First-principles data

Within HISS, P on O's site in monoclinic HfO2 (P21/c) (on the O site with 4 Hf neighbours at a mean 2.20 Å, net spin 0 μB at charge +5 and 1 μB at charge +4, in a metastable form at charge +5) (remark: it has rearranged away from the named sites; one charge is never the lowest (negative U); an unsure charge correction; the host also self-traps holes; such values missed their lab check) is found to have a vertical emission energy for radiative hole capture at charge state +4 of 0.39 eV and a vertical excitation energy from the VBM to the defect level, initial charge state +5 of 5.32 eV.